Simulation summary

compound & system & theory & shortest Ru-Al bond distance [Å] & largest bond length d(Ru–Al) [Å] & min. Ru-Ru bond distance [Å] & maximum bond distance r_max(Ru–Ru) [Å] & Ru(surface)-O(adsorbate) bond distance [Å] \\
\hline
pristine RuAl(110) & surface Ru atom (bonded to 6 Al and 4 Ru, and to O of the adsorbate; 0.1 Å above the adsorbate-free surface's top heavy atom) beside intact adsorbed SiMe3(OH), 1.00 nm⁻² coverage & r2SCAN+rVV10 & 2.58 & 2.63 & 2.99 & 3.04 & 2.27 \\